{"formula": "HfTi8PbSi2C6", "sg": "P-3m1, trigonal", "xc": "DFT (r2SCAN)", "volume [Å³ per atom]": 12.9}
{"formula": "rutile MgF2", "xc": "DFT (r2SCAN)", "net magnetic moment [μB per atom]": 0.00}
{"formula": "BeB3N4", "sg": "P-43m, cubic", "xc": "DFT (r2SCAN)", "shear modulus [GPa]": 200, "Young's modulus [GPa]": 499}
{"formula": "SrLa3Ni2O8", "sg": "Amm2, orthorhombic", "xc": "r2SCAN+U", "bulk modulus [GPa]": 154}